Simulation summary

| Formula | Case | Theory | Remark | Result |
|---|---|---|---|---|
| wurtzite zinc monoxide | fluorine-sodium pair (F_O–Na_Zn), charge 0, atom: Na with 3 O at 2.16 to 2.18 Å and 1 F at 2.19 Å, part of the defect | r2SCAN ΔSCF | such values missed their lab check, which had only other elements | Na 1s core-level binding energy shift relative to substitutional Na on the Zn site in charge state -1 0.92 eV; initial-state component of the Na 1s XPS chemical shift, referenced to sodium substituting for zinc in the -1 charge state 0.83 eV; final-state relaxation contribution to the Na 1s BE shift (reference: Na on the Zn sublattice at charge -1) 0.09 eV |
| α-quartz silicon(IV) oxide | carbon-sodium pair (C_Si–Na_i), charge +1, atom: Na with 6 O at 2.18 to 2.49 Å and 1 C at 2.72 Å, part of the defect | r2SCAN ΔSCF | such values missed their lab check, which had only other elements | Na 1s binding energy minus that of interstitial sodium in charge state +1 -0.16 eV; Na 1s initial-state CLS vs. Na_i (q = +1) -0.16 eV; final-state component of the Na 1s CLS (vs. Na_i with q = +1) 0.00 eV |
| c-elemental silicon | indium-sodium pair (In_Si–Na_i), charge 0, atom: Na with 9 Si at 2.54 to 2.81 Å and 1 In at 2.59 Å, part of the defect | PBEsol ΔSCF on r2SCAN geometries | such values missed their lab check, which had only other elements; one k-point can split like atoms by about 0.3 eV | Na 1s binding energy minus that of interstitial sodium in charge state +1 -0.44 eV |